Calculated properties

We ran PBEsol on HSE06 geometries on a vacancy–N defect pair (V_O–N_O) in corundum (Al2O3) (charge 0, spin 1/2, about C1 symmetry, nucleus: Al with 5 O at 1.87 to 2.04 Å and 1 N at 1.88 Å, 5.76 Å from the atom with the most spin) and found that its e²qQ/h of ²⁷Al is -6.77 MHz and its integrated spin magnetization in the atom's Voronoi volume is 0.009 electrons. We ran DFT-HSE06 on an Al-site vacancy in AlN (charge -2, spin 1/2, about Cs symmetry, nucleus: Al with 4 N at 1.80 to 1.93 Å, 3.76 Å from the atom with the most spin, mean of 4 alike) and found that its e²qQ/h of ²⁷Al is -9.38 MHz, its quadrupole asymmetry parameter is 0.12 and its integrated spin magnetization in the atom's Voronoi volume is -0.001 electrons.